Q: What does GGA-PBEsol give for interstitial boron at the Σ3 (112)[1-10] symmetric tilt GB in RhAl (CsCl structure type) (Γ = 1/0.87 atoms/nm²) (remark: not checked against measurements)?
A: The E_seg at the most stable site, relative to a bulk RhAl interstitial site (negative = bound) is -2.35 eV.

Q: What does RPBE give for N in an interstitial site at the commensurate RhAl(110)/low-quartz SiO2(0001) interface with O termination on the SiO2 side (area per solute 1.25 nm², supercell with 10:6 surface cells, rotation angle 0°, in-plane strains in SiO2 of 0.9% and -1.1%) (remark: not checked against measurements; an idealized interface, with no sites tried inside the SiO2; the partner has distorted)?
A: The E_seg at the most stable site, relative to a bulk RhAl interstitial site (negative = bound) is -2.93 eV.